Calculated properties

Q: What does DFT-HSE06 give for MgLa2Al (Fm-3m)?
A: The calculated Eg is 0.00 eV.

Task: estimate the DFT-HSE06 result for AsCa3GaO3 (P63/mmc).
Answer: calculated Eg 1.55 eV

Task: estimate the DFT-PBEsol result for CaLa2NSb (P4/mmm).
Answer: calculated Eg 0.00 eV

Q: What does DFT-r2SCAN give for the Ti-Cu compound Ti3Cu4 (I4/mmm) (-1% uniaxial strain along [001])?
A: The calculated Eg is 0.00 eV.

Task: estimate the DFT-r2SCAN result for C3Hf4O (Cmmm).
Answer: calculated Eg 0.00 eV

Task: estimate the HSE12 result for the Mg-Ag-Zn compound MgAgZn2 (I4/mmm).
Answer: calculated Eg 0.00 eV

Task: estimate the M11 result for aluminum thiophosphate (AlPS4) (I-4).
Answer: calculated Eg 8.33 eV

Task: estimate the DFT-HSE06 result for Ba2GaNbO6 (barium gallium niobium oxide) (Fm-3m).
Answer: calculated Eg 4.83 eV